{"compound": "I in place of one N atom 4.8 Å below the N-terminated ε-TaN(10-11) surface", "method": "RPBE on rescaled rev-vdW-DF2 geometries", "remark": "the same calculation in rev-vdW-DF2 missed its lab check on pure metals", "substitution energy (I taken from gaseous HI minus ½ H2, N returned to gaseous NH3 minus 3/2 H2) [eV]": 10.41}